When Li substituting for Ag in Mg2Sc3Ag in P4/mmm (11.1% Li) is calculated with HSE12s, the density of states within about 0.4 eV of the Fermi level is 0.710 states/eV per atom.